| compound | symmetry | case | observed | functional | remark | result |
|---|---|---|---|---|---|---|
| α-PbF2 | Pnma | - | PbF2 (cubic, Fm-3m): band gap 5.0 eV | DFT-HSE06 | - | theoretical least direct gap 5.78 eV |
| Rb3Bi | P63/m | - | - | DFT-r2SCAN | - | volume 61.6 Å³/atom |
| LaYO3 | Cm | - | - | DFT-r2SCAN | - | density 5.96 g/cm³; energy above competing phases 30 meV/atom; cohesive energy 7.06 eV/atom |
| GeLi<sub>2</sub>O<sub>6</sub>Te | R3 | - | - | DFT-r2SCAN | - | volume 9.4 Å³/atom |
| Ir<sub>2</sub>Mo | Immm | - | - | DFT-r2SCAN | - | density 18.23 g/cm³; energy above competing phases 122 meV/atom; cohesive energy 6.87 eV/atom; states at Fermi level 0.79 per eV per atom |
| NaMn2O4 | Imma | - | - | DFT-r2SCAN | - | density 4.24 g/cm³; energy above competing phases 65 meV/atom; cohesive energy 4.72 eV/atom |
| B<sub>2</sub>Hf<sub>2</sub>OSc | Cmmm | - | - | DFT-PBE | - | bulk modulus 187 GPa |
| N<sub>3</sub>V<sub>2</sub> | P-3m1 | - | - | DFT-HSE06 | - | theoretical band gap 0.00 eV |
| full-Heusler Co<sub>2</sub>MnSb | - | double counting: fixed, kelvin: 1200 | - | PBEsol+DMFT at 1200 K with a fixed double counting | - | magnetic ions' share of the states at the poorer edge of the gap by DMFT, taken as 0 if there is no gap or a wide band sets it 0.0 % |
| UTa3C2N2 | P63/mmc | - | - | DFT-r2SCAN | the magnetic order is undecided | largest atomic moment 1.78 μB; magnetisation 0.31 T; size of the spin polarisation at Fermi level 40 %; lead of parallel spins over the best other order 1.7 meV per magnetic atom |
| V2O3F | Imma | - | - | r2SCAN+U+rVV10 | - | volume 10.4 Å³/atom |
| Ge<sub>4</sub>Ta<sub>3</sub>Yb<sub>2</sub> | P2<sub>1</sub>/c | - | - | DFT-r2SCAN | - | volume 18.4 Å³/atom |
| half-Heusler NaMgP | F-43m | - | - | DFT-r2SCAN | - | volume 21.1 Å³/atom |
| vacancy-ordered double perovskite Br<sub>6</sub>Cs<sub>2</sub>Pt | - | - | - | HSE06, on r2SCAN+rVV10's cells | - | HSE06 gap's slope with pressure -151.2 meV per GPa |
| KNbSe<sub>2</sub> | P6<sub>3</sub>/mmc | gap: HSE06, wavelength: 589, thickness: 500 | - | r2SCAN+rVV10 with independent particles and HSE06's gap | - | electronic permittivity by independent particles 10.91 |
| GeMnO<sub>3</sub> | Pm-3m | - | - | DFT-r2SCAN | - | theoretical least direct gap 2.96 eV |
| Cl<sub>4</sub>MnORu | C2/m | - | - | r2SCAN+U | - | formation energy -1.15 eV/atom |
| LaTeBr | P4/nmm | - | - | DFT-HSE06 | - | theoretical band gap 1.14 eV |
| InPd<sub>2</sub>Sc<sub>2</sub> | Cmmm | - | - | DFT-r2SCAN | - | formation energy -0.81 eV/atom |
| NiVCl6 | P312 | - | - | r2SCAN+U | - | formation energy -1.14 eV/atom |
| Cs2ThF6 | P-3m1 | - | - | DFT-HSE06 | - | net magnetic moment 0.00 μB/atom |
| AgLiSe | P4/nmm | - | - | DFT-r2SCAN | - | theoretical band gap 1.09 eV |
| TlMgCl3 | Pm-3m | - | - | r2SCAN+rVV10 | - | formation energy -1.84 eV/atom |
| Ba<sub>4</sub>Mn<sub>3</sub>O<sub>12</sub>Si | R-3m | - | - | DFT-r2SCAN | - | formation energy -2.70 eV/atom |